First-principles data

- the reaction CH3CH2OH* → CH2CH2OH* + H* on Ir(111) precovered with 1.9 hfac per nm², 1.61 nm² cell, hfac: hexafluoroacetylacetonate: r2SCAN+rVV10//rev-vdW-DF2 (remark: the same calculation in rev-vdW-DF2 missed its lab check on clean surfaces' barriers) forward barrier E_a,fwd, referenced to the adsorbed reactant 0.63 eV, reverse E_a relative to isolated adsorbed products 0.79 eV
- Ti(CH3)Cl3(ads) → TiCl3(ads) + CH3(ads) on Al3Ti(110) (Al termination, H precoverage 17.1 nm⁻²), supercell area of 1.4 nm²: optB88-vdW//rev-vdW-DF2 (remark: the same calculation in rev-vdW-DF2 missed its lab check on clean surfaces' barriers; the saddle has no imaginary mode on a rigid slab; the layer rearranges into a higher form than its reference, and a lower one may exist; the search may have missed a lower arrangement of the layer) forward barrier E_a,fwd, referenced to the adsorbed reactant 0.20 eV
- palladium monosilicide (PdSi) (Pnma, #62), freestanding 1.38 nm (010) film, thickness of 8 atomic planes: PBEsol on rescaled r2SCAN geometries (remark: this method missed its lab check on elements' work functions) WF 4.71 eV
- a 4-atom Mn cluster on β-Si3N4(10-10) with 4.5 NH2 and 4.5 NH per nm², lowest form found, unreacted with the surface: r2SCAN+rVV10 (remark: this method missed its lab check; may include a change of the surface itself; its magnetic state differs between methods) binding energy per atom relative to isolated adatoms (positive = bound) 0.93 eV, E_detach (one atom to an isolated adatom) 1.70 eV, E_bind per atom, free-atom reference (positive = stable) 1.59 eV, fragmentation energy, N → 2 + 2 atoms, both fragments adsorbed 2.35 eV
- amorphous mixed oxide of indium, gallium and zinc in the atomic proportions 3:1:1, O atom (bonded to 1 In, 1 Ga and 1 Zn; to 3 In and 1 Ga without the defect; 3.30 Å from the defect) at interstitial H (charge -1; as a hydroxyl; nearest metals Ga at 2.4 Å, Ga at 2.4 Å, In at 3.0 Å, In at 3.0 Å and Zn at 3.3 Å): r²SCAN (remark: not checked against measurements; a learned potential made the glass; metals trap two of the electrons, and in HSE06 such forms are almost never as stable as charge +1; includes a lasting rearrangement of the glass; without the cell's charged background, about 0.2 eV higher per unit of positive charge; with the core hole its sign may differ) initial-state O 1s core-level shift (CLS) from the mean O binding energy in the defect-free film 0.47 eV, defect-induced initial-state shift in the O 1s binding energy of the same atom 0.33 eV
- beryllium telluride (BeTe) (F-43m, #216), [111] tensile deformation with full transverse and shear relaxation: r²SCAN elastic strain energy per atom under a tensile strain of 15% 137.8 meV atom⁻¹
- a-In-Zn-O (cation ratio In:Zn = 1:1), O atom (bonded to 2 In and 1 Zn at 1.93 to 2.19 Å), pristine structure from quench run 6: r2SCAN with semicore states (remark: such values missed their lab check; a learned potential made the glass) nuclear quadrupole coupling constant C_Q of ¹⁷O 5.09 MHz
- hydroxylated monoclinic HfO2(-111), with 2.3 terminal OH and 2.3 bridging OH per nm², reaction O-H* + Cu(dmap)2 → O-Cu(dmap)* + Hdmap (first ligand exchange; dmap = 1-dimethylamino-2-propoxo), 1.31 nm² cell: r2SCAN+rVV10 r(Cu-O), bond formed, in the product geometry 1.76 Å
- C-face 4H-SiC(000-1) with 1 ML of H in on-top sites, O atom (in HO2; bonded to O, and to C of the surface) of reacted O2 (turned into HO2 (with H from the slab, on C)), surface concentration Γ = 1.02 nm⁻²: r2SCAN ΔSCF on r2SCAN+rVV10 geometries (remark: not checked against measurements; other products may be lower) initial-state contribution to the O 1s core-level shift relative to O bonded to 2 H in gas-phase H2O 1.00 eV
- amorphous mixed oxide of indium, gallium and zinc in the atomic proportions 4:1:1, In atom (bonded to 5 O; 3.56 Å from the defect) at an O vacancy (charge +2; the missing O was bonded to 4 In; nearest metals In at 2.2 Å, In at 2.4 Å, In at 2.5 Å, In at 2.7 Å and In at 3.6 Å): LAK on r2SCAN geometries (remark: such values missed their lab check, which had only other elements; a learned potential made the glass) ¹¹⁵In NQCC (C_Q) 144 MHz
- AlN (P63mc), interstitial Mg at the threading screw (c-type) dislocation, Burgers vector [0001], line along [0001], lowest core structure found, one defect per 10.0 Å of line: r²SCAN (remark: this method missed its lab check in Si; the core shifts or is rebuilt, so it depends on the defects' spacing) segregation energy from the bulk (charge state +2) to the dislocation core (charge state 0), Fermi level at mid-gap, sign chosen so that positive means attraction 6.34 eV, E_b to the dislocation (q = +2, E_b > 0 attractive) 4.37 eV, E_b to the dislocation (q = +1, E_b > 0 attractive) 7.59 eV, E_b to the dislocation (q = 0, E_b > 0 attractive) 9.70 eV, E_b to the dislocation (q = -1, E_b > 0 attractive) 11.43 eV
- h-BN (P63/mmc), Be on B's site next to interstitial H, at the measured lattice, charge 0, atom: N with 2 B at 1.40 to 1.41 Å and 1 Be at 1.54 Å, 1.5 Å from the defect: r2SCAN ΔSCF (remark: such values missed their lab check) N 1s core-electron binding energy shift (ΔCEBE) relative to the pristine lattice -1.40 eV, initial-state N 1s binding-energy shift with respect to the pristine crystal -1.41 eV, core-hole screening component of the nitrogen 1s XPS chemical shift vs. the defect-free crystal 0.01 eV
- the gas-phase insertion SiHCl3 + GeH2 → GeH2ClSiHCl2: transition-state theory with Eckart tunneling on r2SCAN-D4//ωB97X-D3(BJ) (remark: the same calculation in ωB97M-V missed its lab check on rates; may be far slower at low pressure) log10(k_∞/cm³ molecule⁻¹ s⁻¹) at 100 °C -13.0, log10(k_∞/cm³ molecule⁻¹ s⁻¹) at 200 °C -13.2, log10(k_∞/cm³ molecule⁻¹ s⁻¹) at 300 °C -13.2, log10(k_∞/cm³ molecule⁻¹ s⁻¹) at 400 °C -13.3
- amorphous mixed oxide of indium, gallium and zinc in the atomic proportions 1:1:2, O atom (bonded to 2 In and 1 Zn; 3.96 Å from the defect) at interstitial H (charge -1; as a hydroxyl; nearest metals Zn at 2.5 Å, Zn at 2.5 Å, Zn at 2.7 Å, Ga at 2.8 Å and In at 3.1 Å): HSE06 on r2SCAN geometries (remark: such values missed their lab check; a learned potential made the glass; it may ionize in a larger cell; metals trap two of the electrons, and in HSE06 such forms are almost never as stable as charge +1; includes a lasting rearrangement of the glass) nuclear quadrupole coupling constant C_Q of ¹⁷O 4.09 MHz
- bixbyite In2O3 (Ia-3), Tc on In's site, charge +2, spin 1, on the In site with 6 O at a mean 2.19 Å, about C2 symmetry: r2SCAN on HSE06 geometries total indium spin population 0.06 electrons, total oxygen spin population 0.42 electrons, total technetium spin population 1.52 electrons
- ordered Ga0.75Al0.25P (P-43m, #215), Ni_Al, atomically ordered alloy: r²SCAN r_min(Ni–P), charge state q = 0 2.26 Å, off-center distance of the Ni dopant, charge state 0 0.01 Å, r_min(Ni–P), charge state q = -1 2.24 Å, off-center distance of the Ni dopant, charge state -1 0.14 Å, r_min(Ni–P), charge state q = -2 2.22 Å, off-center distance of the Ni dopant, charge state -2 0.02 Å